Calculated properties

freestanding ZrO₂ membrane with (1̄11) faces and 6 cation layers, derived from the monoclinic P21/c polymorph, bare film, 1 Zr replaced by Sn per 44 Å², dopants one cation layer below the surface by r2SCAN+rVV10 (remark: not checked against measurements) → average effective coordination number of Sn 6.4, average nearest-neighbor bond length of Sn 2.109 Å, average q_Bader(Sn) 2.58 e, average change in bond vectors far from the dopants 0.00 Å
h-La₂O₃(0001), bare, etch step *LaBr + *O + HBr(g) → *LaBr-Br + *O-H (HBr splitting its H-Br bond; once the site has reacted with 1 HBr), in-plane cell area of 1.20 nm² by HSE06-D3(BJ)//r2SCAN+rVV10 → calculated electronic band gap of the thin slab prior to the step, with surface states included 5.22 eV, highest occupied orbital energy of the initial slab on the absolute vacuum scale -6.82 eV, pre-reaction lowest unoccupied energy level of the slab with respect to vacuum -1.60 eV
trisilylamine adsorbed on Ge(100)-(2×1), with one Cl on each dimer atom, coverage 0.78 per nm², reacted: split into Si3NH8Cl (with Cl from the surface, unbound) and H (on Ge), 1 Si-H bond opened by ωB97M-V//r2SCAN+rVV10 (remark: not checked against measurements; other products may be lower) → reactive adsorption energy from the gas (negative if exothermic) -1.02 eV
Mo₃Si in Pm3̄n, Ag diffusion via vacancies, Mo sublattice, paired with V_Mo, rich limits at the elemental references or the onset of spontaneous vacancy formation, other compounds not considered by optB86b-vdW on r2SCAN geometries (remark: the same calculation in r2SCAN missed its lab check; an upper bound; diffusion in real samples may be far faster) → diffusion activation energy at the equilibrium vacancy concentration under Mo-rich conditions 3.91 eV, diffusion activation energy at the equilibrium vacancy concentration under Si-rich conditions 3.50 eV
surface reaction H₂O₂_ads → OOH_ads + H_ads on Rh(111) with 11.9 × 10¹⁴ cm⁻² of preadsorbed O, A = 1.01 nm² by harmonic transition-state theory on r2SCAN+rVV10//rev-vdW-DF2 (remark: the same calculation in rev-vdW-DF2 missed its lab check on clean surfaces' barriers; the layer rearranges into a higher form than its reference, and a lower one may exist; an adsorbed state may be short-lived; the slab's lower magnetic state isn't used) → log10 of the reverse reaction rate per site in s⁻¹ at unit coverages and 300 °C 11.4
a-In-Ga-O (cation ratio In:Ga = 2:1), O atom (bonded to 1 In and 2 Ga; 2.73 Å from the defect) at an O vacancy (charge +2; the missing O was bonded to 2 In and 2 Ga; nearest metals Ga at 2.3 Å, Ga at 2.3 Å, In at 2.4 Å, In at 2.4 Å and In at 3.6 Å) by LAK on r2SCAN geometries (remark: such values missed their lab check; a learned potential made the glass) → C_Q(¹⁷O) 4.11 MHz
a single V adatom on Pd(100) by transition-state theory on PBEsol (remark: the same calculation in r2SCAN+rVV10 missed its lab check on barriers; the adatom is metastable, as it's lower once it enters or rearranges the surface; the prefactor is assumed, and may be tenfold off) → single-path rate of place exchange between adatom and surface atom at 25 °C 2e+09 s⁻¹, single-path rate of place exchange between adatom and surface atom at 100 °C 1e+10 s⁻¹, single-path rate of place exchange between adatom and surface atom at 250 °C 6.5e+10 s⁻¹, single-path rate of place exchange between adatom and surface atom at 400 °C 1.8e+11 s⁻¹
the third intermediate in the aqueous cleavage of the Si-Ge bond of SiH3-GeH3 (a cluster model of SiGe) by F⁻ with NH4⁺, 3 further explicit waters, etchant at 1 mol/L, its parts already together, associative path; at this point: with the bond broken and a new group on the center by B3LYP-D4/C-PCM → silicon–germanium separation along the bond to the leaving group 4.193 Å
a-In–Ga–Zn–O with cation ratio In:Ga:Zn = 5:1:6, Zn atom (bonded to 5 O at 2.01 to 2.19 Å), pristine, quenched model 5 by HSE06 on r2SCAN geometries (remark: such values missed their lab check; a learned potential made the glass) → zinc-67 quadrupolar coupling C_Q 7.1 MHz
gas-phase dissociative ionization e⁻ + AlMe2(OPh) → AlMe2 + OPh⁺ + 2 e⁻ by CCSD(T)//ωB97X-D3(BJ) (remark: not checked against measurements) → thermochemical threshold at 0 K 13.01 eV
Al₂O₃ on InGaZnO₄ (both amorphous), Al atom (bonded to 5 O at 1.80 to 2.00 Å; bonded to the added O; 3.5 Å into the amorphous Al2O3 from the interface) at interstitial O (charge -2; 1.8 Å into the amorphous Al2O3 from the interface) in a stack by r2SCAN ΔSCF on HSE06 geometries (remark: atoms' shifts narrowly missed their lab check; one small model of the interface; includes a wider rearrangement of the stack; atoms move off their sites; the frozen core made Al's shifts 12% off in test molecules) → core-level shift (CLS) of Al 2p from its mean binding energy inside the pristine (defect-free) amorphous Al₂O₃ -0.64 eV
aqueous conversion of [Co(C2O4)(OH)(H2O)3] (octahedral, singlet, ligand bound by 2 carboxyl O) to [Co(C2O4)(OH)(H2O)3] (octahedral, quintet, ligand bound by 2 carboxyl O), ligand, in any protonation state: oxalate by ωB97M-V/SMD//B3LYP-D4 with no outer waters (remark: not checked against measurements) → ΔG⦵ at 25 °C 30.5 kJ mol⁻¹
ordered AlSb₀.₅As₀.₅ in P4̄m2, H_As defect, alloy with ordered site occupancies by HSE06 → nearest-neighbor H-Al distance (charge state +2) 1.89 Å, off-center distance of the H dopant, charge state +2 1.10 Å, nearest-neighbor H-Al distance (charge state 0) 1.80 Å, off-center distance of the H dopant, charge state 0 1.40 Å, nearest-neighbor H-Al distance (charge state -2) 1.62 Å, off-center distance of the H dopant, charge state -2 1.25 Å
α-quartz SiO₂, B_Si–Naᵢ complex, charge +1, spin 1/2, about C1 symmetry, nucleus: Si with 4 O at 1.59 to 1.67 Å, 1.67 Å from the atom with the most spin by DD-PBE0 on HSE06 geometries (remark: not fully relaxed; the isotropic part lacks core polarization) → isotropic HFCC of ²⁹Si 35.9 MHz, ²⁹Si dipolar hyperfine coupling T (A∥ = a_iso + 2T) -0.68 MHz
hydroxylated (001) surface of anatase TiO₂ with 4.7 terminal OH groups per nm², O atom (in CH3O3S; bonded to S, and to Ti of the surface; one of 2 alike) of reacted MeSO3H (split into CH3O3S (on Ti) and H (on O)), at a coverage of 0.78/nm² by r2SCAN ΔSCF on r2SCAN+rVV10 geometries (remark: not checked against measurements; the real surface's full reconstruction is left out; other products may be lower) → O 1s XPS chemical shift from O bound to S in gas-phase methanesulfonic acid (MSA) -0.74 eV, initial-state part of the O 1s shift (relative to O bonded to S in gaseous MeSO3H) 1.04 eV, final-state (screening) part of the O 1s shift (relative to O bonded to S in gaseous MeSO3H) -1.78 eV
MgO in Fm3̄m, Ga_Mg–Ga_Mg complex, charge 0, atom: O with 4 Mg at 1.96 to 2.23 Å and 2 Ga at 2.00 to 2.39 Å, 2.0 Å from the defect by r2SCAN ΔSCF (remark: such values missed their lab check) → O 1s core-level shift relative to the perfect crystal -0.52 eV, initial-state contribution to the O 1s core-level shift relative to the perfect crystal 0.12 eV, final-state contribution to the O 1s core-level shift relative to the perfect crystal -0.64 eV